NbCrSr2O6 (space group C2/m) by PBEsol (remark: not the ground state) → largest atomic spin magnetic moment 2.344 μ_B
Hg3ZnS2Se2 (space group Cmm2), neutral S vacancy, 32-atom cell, from the pure elements by HSE06 (remark: doubtful: it includes the strain energy of another functional's geometry) → ΔEf 1.86 eV
Pt10Na3Si5 (space group R32) by HSE06 → density of states N(E) averaged over approximately EF ± 0.4 eV 0.277 states/eV per atom
A15 V3Ir (space group Pm-3n), Li substituting for Ir, 1 in 8 by r2SCAN → unit-cell edge length a 4.753 Å, mean dopant-site bond length (CN = 12) 2.670 Å, per-atom volume change ΔV/V0 -0.195 %